Computed values

Al2GaInN8Sc4 (Cmmm) | DFT-PBEsol | hole eff. mass (directional harmonic avg.) 0.285 m₀
TaS2 (tantalum disulphide), atomically thin sheet, strained +0.8% along both in-plane axes | DFT-PBEsol (remark: without LO-TO splitting) | highest phonon wavenumber at q = 0 (without LO–TO splitting) 391 cm⁻¹
MgGeAs2 (magnesium germanium diarsenide) (R-3m) | DFT-PBEsol | electronic DOS in a window of about ±0.2 eV centered on the Fermi energy 0.530 states/eV per atom | mean Fermi velocity ⟨vF⟩ 6.551 10⁵ m/s
C2RuTa (P-6m2), at 3 GPa | DFT-PBEsol | electronic DOS g(EF) 0.647 states/eV per atom | mean Fermi velocity ⟨vF⟩ 2.559 10⁵ m/s
GeO7Sc2Ti (Cm) | DFT (r2SCAN) | mean Ti-site bond distance (CN = 4) 1.832 Å
CdPbTe2 (R-3m) | DFT-PBEsol | calculated E_gap 0.00 eV
BaLaO6RuSr (R3), (0001)-plane biaxial strain: -4.5% | HSE06@PBE | highest spin magnetic moment among all atomic sites 1.990 μB
GeMg2N4Si (Pc), at 5 GPa | DFT (r2SCAN) | mean atomic volume 10.9 A^3/atom